First-principles data

We ran r2SCAN meta-GGA on Co2Ru (Cmcm, no. 63) and found that its total magnetic moment per atom is 0.00 Bohr magnetons per atom.

We ran the study of adsorption in HSE06+D4 (starting from r²SCAN's structures) on the (0001) surface plane of Zr2TaSn2C2 (P-3m1, no. 164) and found that its H adsorption energy (HSE06+D4) is -0.07 eV.

When RuO2 (ruthenium dioxide) (Pbcn, no. 60) is calculated with r2SCAN meta-GGA, the compression modulus is 251 GPa. Measurements on RuO2 (rutile, P42/mnm) find a bulk modulus of 270 GPa (K' assumed 4).

When Ba2AlNbO6 (Fm-3m) is calculated with r²SCAN, of the electrons alone, at long wavelengths, the n is 2.129 and the double refraction is 0.000.

When CuGaSiTe4 (Pc, no. 7) is calculated with HSE06 hybrid DFT, the calculated Eg^dir is 1.79 eV.

We ran DFT (PBEsol) on Cu3Ta2O8 (P-1, no. 2) (remark: the magnetic order is undecided) and found that its total magnetic moment per atom is 0.08 Bohr magnetons per atom.

When MgW2N4 (R-3m) is calculated with r2SCAN meta-GGA, the density is 11.06 g/cm³, the decomposition energy ΔEd (compound minus competing phases) is 42 meV per atom and the cohesive energy is 6.03 eV per atom.

When RhOsSbTeS2 (P21, no. 4) is calculated with r²SCAN+rVV10, the compression modulus is 149 GPa.

When the (10-17) surface plane of PbMg2ZrO6 (R-3, no. 148) is calculated with r2SCAN meta-GGA, the surface energy is 1.28 J/m2.

When AgCuVO4 (Pnma) is calculated with r2SCAN meta-GGA, the total magnetic moment per atom is 0.00 Bohr magnetons per atom.

We ran r2SCAN meta-GGA on the (0 0 1) surface plane of NiAl3 (nickel trialuminide) (C2/m, no. 12) (NM calculation) and found that its vacuum work function is 4.39 eV.

When Ti2Si2PSe (P21/m, no. 11) is calculated with r2SCAN meta-GGA, the total magnetic moment per atom is 0.00 Bohr magnetons per atom.

We ran r2SCAN meta-GGA on La5Th3Ti4N14 (P4mm) and found that its rigidity modulus is 85 GPa and its Young modulus is 218 GPa.

We ran r2SCAN meta-GGA on Sr16CuHf15O45F3 (P1) and found that its average volume per atom is 13.7 A^3/atom.

We ran r²SCAN+D4 on YTe3 (Cmcm) and found that its compression modulus is 43 GPa.

We ran HSE06 hybrid DFT on Li2Hf3Te7 (R3, no. 146) and found that its calculated Eg^dir is 1.01 eV.